Simulation summary

Calculations on the reaction Hf(MeCp)2Me(OMe) → Hf(MeCp)2(OMe)* + Me* (Hf(MeCp)2Me(OMe) = methoxo(methyl)bis(methylcyclopentadienyl)hafnium) at a full inhibitor layer of butylphosphonic acid (bound by BuPO3H2 → PC4H10O3* + ½ H2; 5.4 per nm²), less one molecule per cell, on clean (110) facet of W (supercell area 1.48 nm², p_gas = 10 Pa) with transition-state theory on optB88-vdW//r2SCAN+rVV10 (remark: not checked against measurements; from a constrained structure, not a true saddle; the final products' energy is unknown; the inhibitors move aside, over an unknown barrier; the reference layer relaxed to a lower form; with estimated vibrations) yield a log10 of the site-normalised net rate (s⁻¹) at 150 °C, parallel reactions not considered of -72.6, a log10 of the site-normalised net rate (s⁻¹) at 250 °C, parallel reactions not considered of -59.7 and a log10 of the site-normalised net rate (s⁻¹) at 350 °C, parallel reactions not considered of -51.0.
Calculations on the reaction Ru(chd)(CO)3 → Ru(chd)(CO)2* + CO* (Ru(chd)(CO)3 = tricarbonyl(1,3-cyclohexadiene)ruthenium) at a full inhibitor layer of butanal (bound by butanal → C4H7O* + ½ H2; 5.6 per nm²), less one molecule per cell, on bare TiN(100) (1.78 nm² cell, gas at 10 Pa) with transition-state theory on optB88-vdW//r2SCAN+rVV10 (remark: not checked against measurements; its electronic state is in doubt; the product can fall back, so it assumes a further step that takes 1 s; with estimated vibrations) yield a log10 of the site-normalised net rate (s⁻¹) at 150 °C, parallel reactions not considered of -22.1, a log10 of the site-normalised net rate (s⁻¹) at 250 °C, parallel reactions not considered of -20.8 and a log10 of the site-normalised net rate (s⁻¹) at 350 °C, parallel reactions not considered of -19.9.
With transition-state theory on optB88-vdW//r2SCAN+rVV10, we obtain for the reaction Ta(NMe2)5 → Ta(NMe2)4* + NMe2* (Ta(NMe2)5 = pentakis(dimethylamido)tantalum) at a full inhibitor layer of butanethiol (bound by BuSH → C4H9S* + ½ H2; 5.7 per nm²) on bare Ru(0001) (1.57 nm² cell, gas at 10 Pa) (remark: not checked against measurements; a surface atom is drawn up, over an unknown barrier; from a constrained structure, not a true saddle; the final products' energy is unknown; the top may be a constrained point on the way into the layer; with estimated vibrations) a log10 of the site-normalised net rate (s⁻¹) at 150 °C, parallel reactions not considered of -74.2, a log10 of the site-normalised net rate (s⁻¹) at 250 °C, parallel reactions not considered of -61.3 and a log10 of the site-normalised net rate (s⁻¹) at 350 °C, parallel reactions not considered of -52.4.
With transition-state theory on r2SCAN+rVV10, we obtain for the reaction Ru(tmm)(CO)3 → Ru(tmm)(CO)2* + CO (Ru(tmm)(CO)3 = tricarbonyl(trimethylenemethane)ruthenium) at a full inhibitor layer of acetylacetone (enol) (bound by Hacac + NH2* → C5H7O2* + NH3; 3.4 per nm²) on non-crystalline Si3N4 with 4.3 surface NH2 and 4.3 surface NH per square nanometer (supercell area 1.16 nm², p_gas = 10 Pa) (remark: not checked against measurements; from a constrained structure, not a true saddle; its edge-sharing tetrahedra may be unusually reactive; one patch of a glass that a learned potential made; the final products' energy is unknown; the slab has a lower form; with estimated vibrations) a log10 of the site-normalised net rate (s⁻¹) at 150 °C, parallel reactions not considered of -70.2, a log10 of the site-normalised net rate (s⁻¹) at 250 °C, parallel reactions not considered of -56.8 and a log10 of the site-normalised net rate (s⁻¹) at 350 °C, parallel reactions not considered of -47.7.
Calculations on the reaction HfI4 → HfI3* + I* on amorphous WO3 with 4.1 OH/nm² (model of the native oxide on W) (supercell area 1.46 nm², p_gas = 10 Pa) with transition-state theory on r2SCAN+rVV10 (remark: this method missed its lab check on sticking probabilities; from a constrained structure, not a true saddle; one patch of a glass that a learned potential made; the product can fall back, so it assumes a further step that takes 1 s; with estimated vibrations) yield a log10 of the site-normalised net rate (s⁻¹) at 150 °C, parallel reactions not considered of 0.1, a log10 of the site-normalised net rate (s⁻¹) at 250 °C, parallel reactions not considered of -2.5, a log10 of the site-normalised net rate (s⁻¹) at 350 °C, parallel reactions not considered of -4.5 and a log10 of the site-normalised net rate (s⁻¹) at 450 °C, parallel reactions not considered of -5.9.
Calculations on the reaction C4H10O3P* + H2 → BuPO3H2 + H* at a full inhibitor layer of butylphosphonic acid (bound by BuPO3H2 + OH* → PC4H10O3* + H2O; 4.5 per nm²) on hydroxylated (-111) surface of monoclinic ZrO2, with 4.5 bridging OH groups per nm² (supercell area 1.33 nm², p_gas = 10 Pa) with transition-state theory on rev-vdW-DF2//r2SCAN+rVV10 (remark: r2SCAN+rVV10 missed its lab check on layers' densities and losses; an unconfirmed saddle; other bonds change too; the reference surface relaxed to a lower form; the saddle may be that of another motion; with estimated vibrations) yield a log10 of the site-normalised net rate (s⁻¹) at 150 °C, parallel reactions not considered of -28.9, a log10 of the site-normalised net rate (s⁻¹) at 250 °C, parallel reactions not considered of -22.8, a log10 of the site-normalised net rate (s⁻¹) at 350 °C, parallel reactions not considered of -18.7 and a log10 of the site-normalised net rate (s⁻¹) at 450 °C, parallel reactions not considered of -15.7.
Calculations on the reaction O-H* + RuO4 → O-RuO3(OH)* on amorphous TiO2 with 4.1 OH per nm² (1.46 nm² cell, gas at 10 Pa) with transition-state theory on optB88-vdW//r2SCAN+rVV10 (remark: r2SCAN+rVV10 missed its lab check on sticking probabilities; one patch of a glass that a learned potential made; the product can fall back, so it assumes a further step that takes 1 s) yield a log10 of the site-normalised net rate (s⁻¹) at 150 °C, parallel reactions not considered of -16.2, a log10 of the site-normalised net rate (s⁻¹) at 250 °C, parallel reactions not considered of -15.7, a log10 of the site-normalised net rate (s⁻¹) at 350 °C, parallel reactions not considered of -15.4 and a log10 of the site-normalised net rate (s⁻¹) at 450 °C, parallel reactions not considered of -15.1.
Calculations on the reaction MoF6 → MoF5* + F* on a-Al2O3 with 7.2 F/nm² (supercell area 1.11 nm², p_gas = 10 Pa) with transition-state theory on optB88-vdW//r2SCAN+rVV10 (remark: r2SCAN+rVV10 missed its lab check on sticking probabilities; a lower, reacted state exists; includes a rearrangement of the surface; one patch of a glass that a learned potential made; the product can fall back, so it assumes a further step that takes 1 s; the slab has a lower form) yield a log10 of the site-normalised net rate (s⁻¹) at 150 °C, parallel reactions not considered of 2.6, a log10 of the site-normalised net rate (s⁻¹) at 250 °C, parallel reactions not considered of 2.4, a log10 of the site-normalised net rate (s⁻¹) at 350 °C, parallel reactions not considered of 2.1 and a log10 of the site-normalised net rate (s⁻¹) at 450 °C, parallel reactions not considered of 0.7.